Calculated properties

1. Ag2MgSrZn2 [P-3m1]: HSE06 mean density of states in a window of roughly ±0.2 eV centred on EF 0.350 states/eV per atom
2. AlGa3N3Sb [Cm], +1.2% biaxial strain parallel to (001): BEEF-vdW mean density of states in a window of roughly ±0.2 eV centred on EF 0.050 states/eV per atom, E(ε) − E(0) 1.998 meV per atom, average in-plane normal stress (+ tensile, − compressive) 1.758 GPa
3. Ag2Al2GaNiTi3 [Amm2]: r2SCAN mean density of states in a window of roughly ±0.2 eV centred on EF 0.646 states/eV per atom
4. AgCuZr2 [P4/mmm]: LDA (VWN) mean density of states in a window of roughly ±0.2 eV centred on EF 1.001 states/eV per atom, average vF 4.178 10⁵ m/s
5. Al2Cu2NiPt [P4mm]: PBEsol mean density of states in a window of roughly ±0.2 eV centred on EF 0.413 states/eV per atom
6. Pt2SrTa2 [I4/mmm]: MS2 mean density of states in a window of roughly ±0.2 eV centred on EF 0.714 states/eV per atom
7. GeMoPd [P-62m]: r2SCAN+SOC mean density of states in a window of roughly ±0.2 eV centred on EF 0.762 states/eV per atom
8. Sn7C [P-43m], +4.5% shear strain between [001] and [110]: LDA mean density of states in a window of roughly ±0.2 eV centred on EF 0.278 states/eV per atom, E(ε) − E(0) 5.068 meV per atom, shear stress τ 1.317 GPa
9. CoSiZn [P2_1/m], at the lattice parameters of CoAlSi: r2SCAN mean density of states in a window of roughly ±0.2 eV centred on EF 0.413 states/eV per atom, direction-averaged Drude plasma frequency 3.809 eV, directionally averaged resistivity–mean free path product 15.19 10⁻¹⁶ Ω m²
10. Co4Pt5 [I4/mmm]: LDA mean density of states in a window of roughly ±0.2 eV centred on EF 1.068 states/eV per atom, spin polarization near the Fermi level -34.06 %, largest local spin magnetic moment μ_spin 1.758 μ_B
11. Al2Ti3W [P4/mmm]: PBEsol mean density of states in a window of roughly ±0.2 eV centred on EF 0.666 states/eV per atom, Hill shear modulus 65.92 GPa, Young's modulus (Voigt–Reuss–Hill average) 170.9 GPa, single-crystal elastic constant C11 204.5 GPa, single-crystal elastic constant C12 127.3 GPa, single-crystal elastic constant C13 103.5 GPa
12. CdPd2Zn6 [P-62m]: r2SCAN mean density of states in a window of roughly ±0.2 eV centred on EF 0.280 states/eV per atom
13. Au2InPdSb2 [R3m]: PBEsol mean density of states in a window of roughly ±0.2 eV centred on EF 0.488 states/eV per atom
14. CNTiV [R3m], pressurized to 2.5 GPa: AM05 mean density of states in a window of roughly ±0.2 eV centred on EF 0.404 states/eV per atom, average vF 4.436 10⁵ m/s
15. Ni2Si2Zr [I4/mmm], +1.5% uniaxial strain parallel to [001]: LDA (VWN) mean density of states in a window of roughly ±0.2 eV centred on EF 0.617 states/eV per atom
16. B2MoSc [Amm2]: LDA (VWN) mean density of states in a window of roughly ±0.2 eV centred on EF 0.388 states/eV per atom, average vF 4.206 10⁵ m/s
17. Ta2V3Ni [R-3m]: rSCAN mean density of states in a window of roughly ±0.2 eV centred on EF 1.082 states/eV per atom
18. Au3BiTe4 [C2/m], at the lattice parameters of Ag3BiTe4: LDA mean density of states in a window of roughly ±0.2 eV centred on EF 0.357 states/eV per atom
19. Al2CuZr [Cmcm]: HSE06 mean density of states in a window of roughly ±0.2 eV centred on EF 0.493 states/eV per atom
20. Au2ZrP2 [P-3m1]: HSE06 mean density of states in a window of roughly ±0.2 eV centred on EF 0.069 states/eV per atom
21. Au2Ni3Y [P6/mmm], at the lattice parameters of YNi3Cu2: HSE06 mean density of states in a window of roughly ±0.2 eV centred on EF 0.296 states/eV per atom, spin polarization near the Fermi level 13.60 %, largest local spin magnetic moment μ_spin 0.705 μ_B
22. Rh2Ti [Cmmm]: r2SCAN+SOC mean density of states in a window of roughly ±0.2 eV centred on EF 0.655 states/eV per atom
23. Cu2MoTi3 [P4/mmm]: PBEsol mean density of states in a window of roughly ±0.2 eV centred on EF 1.163 states/eV per atom, Hill shear modulus 44.91 GPa, Young's modulus (Voigt–Reuss–Hill average) 122.7 GPa, single-crystal elastic constant C11 213.2 GPa, single-crystal elastic constant C12 135.0 GPa, single-crystal elastic constant C13 126.0 GPa
24. Hg3MgNiRh [C2/m]: r2SCAN mean density of states in a window of roughly ±0.2 eV centred on EF 0.420 states/eV per atom